Computed values

Calculations on Si-H bond cleavage in SiH(GeH3)(OH)-H (SiGe cluster model) by aqueous HF (3 further explicit waters, etchant at 1 mol/L, associative path) with r2SCAN-D4/SMD//B3LYP-D4 (remark: this method missed its lab check) yield a free energy of the pre-reaction complex with respect to the isolated reactants at 25 °C of 18.2 kJ/mol, a Gibbs free energy of the intermediate (adduct) relative to the separated reactants at 25 °C of 49.5 kJ/mol, a free energy of the Si–H cleavage/H-transfer transition state TS2 at 25 °C relative to the reactants at infinite separation of 49.3 kJ/mol and a ΔG of the product complex vs. separated reactants (25 °C) of -73.7 kJ/mol.
Calculations on acid hydrolysis of the Si–O bond in the SiO2 cluster model SiF3-OSiH3 by aqueous H3O⁺ (no further explicit waters, etchant at 1 mol/L, associative path) with PBE0-D3(BJ)/SMD//B3LYP-D4 (remark: this method missed its lab check; a structure keeps a stray imaginary mode; with so few waters the separated reactants lie too high, so the etchant seems too reactive) yield a free energy of the pre-reaction complex with respect to the isolated reactants at 25 °C of 27.0 kJ/mol.
With r2SCAN-D4/SMD//B3LYP-D4, we obtain for the Si-Si bond oxidation of SiF3-Si(SiH3)2GeH3 (SiGe cluster model) by peracetic acid in aqueous solution (3 further explicit waters, etchant at 1 mol/L, multistep oxidation) (remark: this method missed its lab check) a free energy of the pre-reaction complex with respect to the isolated reactants at 25 °C of 25.5 kJ/mol, a Gibbs energy of activation for TS1 measured from the separated reactants (Si-O formation and H transfer, 25 °C) of 25.1 kJ/mol, a Gibbs free energy of the intermediate (adduct) relative to the separated reactants at 25 °C of 8.6 kJ/mol, a G(TS2) − G(separated reactants) for Si–O bond making, Si–Si and O–O bond breaking and H transfer at 25 °C of 4.1 kJ/mol and a ΔG of the product complex vs. separated reactants (25 °C) of -476.9 kJ/mol.
Calculations on HF-induced splitting of SiF3-NHCH3 (SiCN model cluster) at its Si–N bond under aqueous conditions (3 further explicit waters, etchant at 1 mol/L, associative path) with PBE0-D3(BJ)/SMD//B3LYP-D4 (remark: this method missed its lab check) yield a free energy of the pre-reaction complex with respect to the isolated reactants at 25 °C of 28.0 kJ/mol, a G_rel of the 1st TS (Si–F formation with 2-fold H transfer, 25 °C, separated reactants as reference) of 33.2 kJ/mol, a ΔG(INT1, adduct) at 25 °C relative to separated reactants of -0.1 kJ/mol, a second-intermediate free energy referenced to the free reactants (adduct, 25 °C) of -57.4 kJ/mol, a Gibbs free energy of TS3 (Si-O bond formation) relative to the separated reactants at 25 °C of -41.2 kJ/mol and a Gibbs free energy of the third intermediate (adduct) relative to the separated reactants at 25 °C of -75.3 kJ/mol.
Calculations on the cleavage of the Ga–N bond by aqueous OH⁻ in the GaF2(H2O)-NHGa(OH)2(H2O) cluster model of GaN (3 further explicit waters, etchant at 1 mol/L, hydrolysis) with ωB97M-V/C-PCM//B3LYP-D4 (remark: this method missed its lab check; includes the metal's uptake of water; the metal may hold too few waters; forms with a further bridge, which can be much lower, were left out) yield a free energy of the pre-reaction complex with respect to the isolated reactants at 25 °C of -74.7 kJ/mol, a ΔG‡ (Ga–N cleavage, 25 °C, vs. separated reactants) of -30.2 kJ/mol and a ΔG of the product complex vs. separated reactants (25 °C) of -82.6 kJ/mol.
Calculations on the cleavage of the Si–Ge bond by aqueous OH⁻ in the Si(OH)3-Ge(SiH3)3 cluster model of SiGe (3 further explicit waters, etchant at 1 mol/L, associative path) with ωB97M-V/SMD//B3LYP-D4 (remark: this method missed its lab check) yield a free energy of the pre-reaction complex with respect to the isolated reactants at 25 °C of -19.9 kJ/mol, a Gibbs energy of activation for TS1 measured from the separated reactants (Si-O formation and H transfer, 25 °C) of 36.6 kJ/mol, a ΔG(INT1, adduct) at 25 °C relative to separated reactants of -7.6 kJ/mol, a Gibbs free energy of the second intermediate (bond cleaved, new group on the central atom) relative to the separated reactants at 25 °C of -71.7 kJ/mol, a Gibbs free energy of TS3 (H transfer) relative to the separated reactants at 25 °C of -42.7 kJ/mol and a ΔG of the product complex vs. separated reactants (25 °C) of -92.2 kJ/mol.
Calculations on HO2⁻-induced Si–O scission in Si(OSiH3)2(OH)-OH (a cluster mimicking SiO2) in aqueous medium via a pathway that preserves the reagent's O–O bond (3 further explicit waters, etchant at 1 mol/L, associative path) with ωB97M-V/C-PCM//B3LYP-D4 (remark: this method missed its lab check) yield a free energy of the pre-reaction complex with respect to the isolated reactants at 25 °C of -22.1 kJ/mol, a relative Gibbs energy of TS1 (Si-O formation, 25 °C, separated reactants taken as zero) of 21.9 kJ/mol, a ΔG(INT1, adduct) at 25 °C relative to separated reactants of -2.5 kJ/mol, a second-intermediate free energy referenced to the free reactants (adduct, 25 °C) of 42.8 kJ/mol, a G_rel of the 3rd TS (Si-O bond-breaking step, T = 25 °C, zero at isolated reactants) of 47.0 kJ/mol and a ΔG of the product complex vs. separated reactants (25 °C) of -6.8 kJ/mol.
With ωB97M-V/SMD//B3LYP-D4, we obtain for Ge–Si bond oxidation in GeH2(SiH3)-SiH3 (SiGe cluster model) by aqueous H2O2 (no further explicit waters, etchant at 1 mol/L, one-step oxidation) (remark: this method missed its lab check) a free energy of the pre-reaction complex with respect to the isolated reactants at 25 °C of 26.6 kJ/mol, a ΔG(separated reactants → TS, 25 °C) for concerted formation of Ge–O and Si–O and cleavage of Ge–Si and O–O of 159.0 kJ/mol and a ΔG of the product complex vs. separated reactants (25 °C) of -409.4 kJ/mol.
With PBE0-D3(BJ)/SMD//B3LYP-D4, we obtain for aqueous-phase Si–F scission of Si(OH)3-F by the OH⁻ ion (6 further explicit waters, etchant at 1 mol/L, associative path) (remark: this method missed its lab check) a free energy of the pre-reaction complex with respect to the isolated reactants at 25 °C of -34.2 kJ/mol, a Gibbs energy of activation for TS1 measured from the separated reactants (Si-O formation and H transfer, 25 °C) of 25.6 kJ/mol, a Gibbs free energy of the intermediate (adduct) relative to the separated reactants at 25 °C of -18.7 kJ/mol, a ΔG_TS2 relative to the free reactants (Si-F breaking, T = 25 °C) of 2.2 kJ/mol and a ΔG of the product complex vs. separated reactants (25 °C) of -46.8 kJ/mol.
With PBE0-D3(BJ)/SMD//B3LYP-D4, we obtain for the aqueous cleavage of the Si-O bond of Si-OH at a bridgehead of the cage Si(OSiH2O)3SiH (a cluster model of SiO2) by acid hydrolysis with H3O⁺ (3 further explicit waters, etchant at 1 mol/L, associative path) (remark: this method missed its lab check; probably too high, as the hydronium must stay beside the bond) a free energy of the pre-reaction complex with respect to the isolated reactants at 25 °C of 30.6 kJ/mol, a Gibbs free energy of the intermediate (adduct) relative to the separated reactants at 25 °C of 85.1 kJ/mol and a ΔG of the product complex vs. separated reactants (25 °C) of 35.7 kJ/mol.
With PBE0-D3(BJ)/SMD//B3LYP-D4, we obtain for the aqueous cleavage of the Ge-Ge bond of Ge(GeH3)(OH)2-GeH3 (a cluster model of germanium) by OH⁻ (2 further explicit waters, etchant at 1 mol/L, associative path) (remark: this method missed its lab check) a free energy of the pre-reaction complex with respect to the isolated reactants at 25 °C of -6.1 kJ/mol, a relative Gibbs energy of TS1 (Ge-O formation, 25 °C, separated reactants taken as zero) of 29.1 kJ/mol, a ΔG(INT1, adduct) at 25 °C relative to separated reactants of 23.5 kJ/mol, a ΔG‡ of TS2 (Ge–Ge scission, 25 °C) measured from the separated reactants of 45.3 kJ/mol, a Gibbs free energy of the second intermediate (bond cleaved, new group on the central atom) relative to the separated reactants at 25 °C of 44.6 kJ/mol and a Gibbs free energy of TS3 (H transfer) relative to the separated reactants at 25 °C of 57.2 kJ/mol.
With ωB97M-V/C-PCM//B3LYP-D4, we obtain for aqueous-phase rupture of the Si–H bond of SiH3-H by the OH⁻ anion, with the N(CH3)4⁺ cation (3 further explicit waters, etchant at 1 mol/L, its parts already together, associative path) (remark: this method missed its lab check) a free energy of the pre-reaction complex with respect to the isolated reactants at 25 °C of 26.2 kJ/mol, a relative Gibbs energy of TS1 (Si-O formation, 25 °C, separated reactants taken as zero) of 33.4 kJ/mol, a ΔG(INT1, adduct) at 25 °C relative to separated reactants of 23.0 kJ/mol, a Gibbs free energy of the second intermediate (bond cleaved, new group on the central atom) relative to the separated reactants at 25 °C of 31.5 kJ/mol and a ΔG of the product complex vs. separated reactants (25 °C) of -75.5 kJ/mol.